AlN(0001), with NH2 on three in four of the top Al atoms and NH3 on the rest, carrying the product of Mo(cht)(CO)3 → Mo(cht)(CO)2* + CO, reaction Mo(cht)(CO)2* + H2 → MoH(CO)2(cht·H)* (and then MoC9H10O2 leaves to the gas), 1.00 nm² supercell, gas pressure 10 Pa / transition-state theory on rev-vdW-DF2//r2SCAN+rVV10 (remark: not checked against measurements; an upper limit; the polar slab has an unscreened field) / log10 of the net rate per site in s⁻¹ at 150 °C, ignoring competing reactions: -14.5 / log10 of the net rate per site in s⁻¹ at 250 °C, ignoring competing reactions: -11.1 / log10 of the net rate per site in s⁻¹ at 350 °C, ignoring competing reactions: -8.7 / log10 of the net rate per site in s⁻¹ at 450 °C, ignoring competing reactions: -7.0
amorphous Al2O3 with 7.2 OH/nm², H2O adsorbed on a full inhibitor layer of acetylacetone (enol) (bound by Hacac + OH* → C5H7O2* + H2O; 3.6 per nm²), slab cell with a surface area of 1.11 nm² / r2SCAN+rVV10 (remark: one patch of a glass that a learned potential made; the slab has a lower form) / ΔS_ads (harmonic, 250 °C, 1 bar): -147 J/(mol K)
amorphous HfO2 with 6.7 OH per nm², HfCl4 adsorbed on a full inhibitor layer of 1-hexyne (bound by BuCCH + OH* → C6H9* + H2O; 5.0 per nm²), less one molecule per cell,, 1.19 nm² cell / transition-state theory on rev-vdW-DF2//r2SCAN+rVV10 (remark: not checked against measurements; it binds more strongly between the inhibitors; one patch of a glass that a learned potential made; rates may be too high at low temperature; with estimated vibrations) / Arrhenius activation energy for molecular desorption (250 °C): 0.40 eV / lg(k_des/s⁻¹), molecular desorption, T = 150 °C: 11.7 / lg(k_des/s⁻¹), molecular desorption, T = 250 °C: 12.6
dehydrated a-SiO2 (1.4 free OH nm⁻², strained and exposed Si), reaction O-H* + Ru(tmm)(CO)3 → O-Ru(CO)3(tmm·H)* (Ru(tmm)(CO)3 = tricarbonyl(trimethylenemethane)ruthenium) at a full inhibitor layer of (dimethylamino)trimethylsilane (bound by SiMe3(NMe2) → SiC3H9* + C2H6N*; 0.7 per nm²), slab cell with a surface area of 1.45 nm² / r2SCAN+rVV10 (remark: one patch of a glass that a learned potential made; the slab has a lower form) / d(H–C) of the reacting pair at the TS: 1.99 angstrom / d(Ru–O) of the reacting pair at the TS: 2.67 angstrom / d(O–H) of the reacting pair at the TS: 0.99 angstrom / d(Ru–C) of the reacting pair at the TS: 3.18 angstrom
Si0.5Ge0.5(100)-(2×1) slab with one H adsorbed on each atom of the surface dimers, reaction Si-H* + Hf(NMe2)4 → Si-NMe2* + HfH(NMe2)3 (Hf(NMe2)4 = tetrakis(dimethylamido)hafnium), slab cell with a surface area of 1.22 nm² / optB88-vdW//r2SCAN+rVV10 (remark: r2SCAN+rVV10 missed its lab check on barriers; an approximate top, which may be no true saddle; one random arrangement of the alloy) / activation energy E_a referenced to the adsorbed state: 0.72 eV / transition-state energy relative to the separated reactants: -0.15 eV
bare Cu(111), reaction Ru(chd)(CO)3 → Ru(CO)3* + chd* (Ru(chd)(CO)3 = tricarbonyl(1,3-cyclohexadiene)ruthenium) at a full inhibitor layer of acetylacetone (enol) (bound by Hacac → C5H7O2* + ½ H2; 2.7 per nm²), 1.48 nm² cell / rev-vdW-DF2//r2SCAN+rVV10 (remark: not checked against measurements; the inhibitors move aside, over an unknown barrier) / reaction energy to the adsorbed products, relative to the separated reactants: -0.32 eV
clean cobalt (0001) surface, H2 adsorbed on a full inhibitor layer of ethanol (bound by EtOH → C2H5O* + ½ H2; 5.4 per nm²), 1.47 nm² supercell, gas pressure 10 Pa / transition-state theory on rev-vdW-DF2//r2SCAN+rVV10 (remark: r2SCAN+rVV10 missed its lab check on layers' densities and losses; a bond of the adsorbed molecule is much longer than in the gas) / log10(θ) at adsorption-desorption equilibrium for the intact molecule, 250 °C, reactions ignored: -10.6
clean molybdenum (110) surface, reaction MoCl5 → MoCl4* + Cl* at a full inhibitor layer of (dimethylamino)dimethyl(3,3,3-trifluoropropyl)silane (bound by SiMe2(C2H4CF3)(NMe2) → SiC7H15NF3* + ½ H2; 2.0 per nm²), 1.54 nm² supercell, gas pressure 10 Pa / transition-state theory on rev-vdW-DF2//r2SCAN+rVV10 (remark: not checked against measurements; from a constrained structure, not a true saddle; the adsorbed precursor is ionized, so this holds only at about one per cell; the top may be a constrained point on the way into the layer; with estimated vibrations) / log10 k_fwd (k_fwd in s⁻¹, adsorbed reactant) at 400 °C: 4.7